Al2SiSe (I-42d, #122), under 4 GPa pressure by HSE06 hybrid DFT → V/N 22.1 Å^3/atom
YAl5B2N8 (P3m1, #156) by PET-OMat-S (machine-learned potential) → V/N 10.3 Å^3/atom
La3CoAlS7 (P63, #173), FM ordering by r2SCAN meta-GGA → V/N 22.8 Å^3/atom
Pb2CdSn2S5 (R-3m, #166), +1% biaxial strain parallel to (0001) by PET-OMat-S (machine-learned potential) → V/N 25.2 Å^3/atom